compound & symmetry & system & theory & atomic volume [Å3/atom] \\
\hline
tetragonal ordered Mg0.5Zn0.5O & P-4m2, #115 & (001) in-plane biaxial strain of -0.5% & DFT-PBE & 12.2 \\